Calculated properties

Crystal  Symmetry  Method  Calculated band gap [eV]
Y3As4  I-43d  PBEsol  0.00